Calculated properties

compound	space group	case	theory	minimum optical phonon frequency ω_min at the Γ point (imaginary modes negative) [cm^-1]
tetragonal ordered BaZr0.5Ti0.5O3	P4/mmm	+1% biaxial strain in the (100) plane, other dimensions held	PET-MAD-S 1.6 (machine-learned potential)	-312.5
fluorite-type CoSi2	-	-1.5% uniaxial strain along [110]	GFN1-xTB (tight binding)	300.8